First-principles data

Q: What does DFT (PBEsol) give for Hg-site Ag (Ag<sub>Hg</sub>) (site 2 of 5) in mercury zinc sulfide (Hg<sub>5</sub>ZnS<sub>6</sub>) (P3m1) (1 in 20) (remark: doubtful: the moment doesn't fit the electron count, so bands are partly filled on this k-mesh)?
A: The net spin moment of the cell is 0.553 μB and the largest spin moment on one atom is 0.067 μB.

Q: What does r2SCAN+rVV10 give for the Hf-Fe-Cu compound Hf<sub>3</sub>Fe<sub>2</sub>Cu (P4/mmm)?
A: The volume is 15.6 Å³ per atom.

Q: What does GW (G0W0 from r2SCAN) give for Ta-site Re (Re<sub>Ta</sub>) in β-lithium orthotantalate (1 in 4)?
A: The computed gap between filled and empty levels is 2.463 eV.

Q: What does rMS-RPBEl give for a neutral Zn-on-Cu antisite (site 2 of 2) in Cu4ZnAl3 (Pmma) (32-atom cell, from the pure elements) (remark: doubtful: it includes the strain energy of another functional's geometry)?
A: The formation energy is 0.79 eV.